[transition-state theory on rev-vdW-DF2//r2SCAN+rVV10] amorphous HfO2 with 6.7 OH per nm², reaction O-H* + ZrCl4 → O-ZrCl3* + HCl at a full inhibitor layer of (dimethylamino)trimethylsilane (bound by SiMe3(NMe2) + H* → SiC3H9* + C2H7N; 2.5 per nm²), less one molecule per cell,, 1.19 nm² cell, gas at 10 Pa (remark: not checked against measurements; one patch of a glass that a learned potential made; with estimated vibrations): base-10 logarithm of the per-site net rate in s⁻¹ at 150 °C, assuming no competing reactions = 4.1, base-10 logarithm of the per-site net rate in s⁻¹ at 250 °C, assuming no competing reactions = 4.2, base-10 logarithm of the per-site net rate in s⁻¹ at 350 °C, assuming no competing reactions = 4.1
[transition-state theory on optB88-vdW//r2SCAN+rVV10] bare TiN(100), reaction MoCl5 → MoCl4* + Cl* at a full inhibitor layer of phenol (bound by phenol → C6H5O* + ½ H2; 5.6 per nm²), 1.78 nm² cell, gas at 10 Pa (remark: not checked against measurements; from a constrained structure, not a true saddle; its electronic state is in doubt; the adsorbed precursor is ionized, so this holds only at about one per cell; the final products' energy is unknown; the top may be a constrained point on the way into the layer; with estimated vibrations): base-10 logarithm of the per-site net rate in s⁻¹ at 250 °C, assuming no competing reactions = -41.4, base-10 logarithm of the per-site net rate in s⁻¹ at 400 °C, assuming no competing reactions = -32.7, base-10 logarithm of the per-site net rate in s⁻¹ at 550 °C, assuming no competing reactions = -27.1
[transition-state theory on r2SCAN+rVV10] bare (0001) face of ruthenium, reaction Cu(hfac)2 → C10HCuF12O4* + H* (by C-H scission; Cu(hfac)2 = bis(hexafluoroacetylacetonato)copper) at a full inhibitor layer of (dimethylamino)trimethylsilane (bound by SiMe3(NMe2) → SiC5H14N* + ½ H2; 1.9 per nm²), 1.57 nm² cell, gas at 10 Pa (remark: not checked against measurements; an unconfirmed saddle; assumes that the H is carried off; the adsorbed precursor is ionized, so this holds only at about one per cell; the inhibitors move aside, over an unknown barrier; with estimated vibrations): base-10 logarithm of the per-site net rate in s⁻¹ at 150 °C, assuming no competing reactions = 3.0, base-10 logarithm of the per-site net rate in s⁻¹ at 250 °C, assuming no competing reactions = 1.6, base-10 logarithm of the per-site net rate in s⁻¹ at 350 °C, assuming no competing reactions = 0.7
[transition-state theory on optB88-vdW//r2SCAN+rVV10] bare Cu(100), reaction [C4H9S]* + Ru(EtCp)2 → EtCp* + [C4H9S]Ru(EtCp) (Ru(EtCp)2 = bis(ethylcyclopentadienyl)ruthenium) at a full inhibitor layer of butanethiol (bound by BuSH → C4H9S* + ½ H2; 5.9 per nm²), less one molecule per cell,, 1.01 nm² cell, gas at 10 Pa (remark: not checked against measurements; a higher saddle may lie on the way; an inhibitor lifts off the surface, over an unknown barrier; crowded by its periodic images; from a constrained structure, not a true saddle; includes a rearrangement of the surface; the reference layer relaxed to a lower form; the separated products may be too high; the top may be a constrained point on the way into the layer; with estimated vibrations): base-10 logarithm of the per-site net rate in s⁻¹ at 150 °C, assuming no competing reactions = -30.7, base-10 logarithm of the per-site net rate in s⁻¹ at 250 °C, assuming no competing reactions = -24.0, base-10 logarithm of the per-site net rate in s⁻¹ at 350 °C, assuming no competing reactions = -19.5
[transition-state theory on optB88-vdW//r2SCAN+rVV10] bare W(110), reaction [C4H9S]* + MoO2Br2 → Br* + [C4H9S]MoO2Br* at a full inhibitor layer of butanethiol (bound by BuSH → C4H9S* + ½ H2; 6.1 per nm²), less one molecule per cell,, 1.48 nm² cell, gas at 10 Pa (remark: not checked against measurements; from a constrained structure, not a true saddle; the adsorbed precursor is ionized, so this holds only at about one per cell; the reference layer relaxed to a lower form; the top may be a constrained point on the way into the layer; with estimated vibrations): base-10 logarithm of the per-site net rate in s⁻¹ at 250 °C, assuming no competing reactions = 1.3, base-10 logarithm of the per-site net rate in s⁻¹ at 400 °C, assuming no competing reactions = 0.8, base-10 logarithm of the per-site net rate in s⁻¹ at 550 °C, assuming no competing reactions = 0.5
[transition-state theory on rev-vdW-DF2//r2SCAN+rVV10] amorphous SiO2 with 4.1 OH per nm², carrying the product of O-H* + CoCp(CO)2 → O-Co(CO)2* + CpH, reaction Co(CO)2* + H2 → CoH(CO)2* + H* (with that H on an atom that held the fragment), 1.45 nm² cell, gas at 10 Pa (remark: not checked against measurements; a higher saddle may lie on the way; a lower path may exist; one patch of a glass that a learned potential made; other bonds change too; the precursor's own reaction is doubtful; the product can fall back, so it assumes a further step that takes 1 s; the slab has a lower form; with estimated vibrations): base-10 logarithm of the per-site net rate in s⁻¹ at 150 °C, assuming no competing reactions = -13.6, base-10 logarithm of the per-site net rate in s⁻¹ at 250 °C, assuming no competing reactions = -12.9, base-10 logarithm of the per-site net rate in s⁻¹ at 350 °C, assuming no competing reactions = -12.5, base-10 logarithm of the per-site net rate in s⁻¹ at 450 °C, assuming no competing reactions = -12.2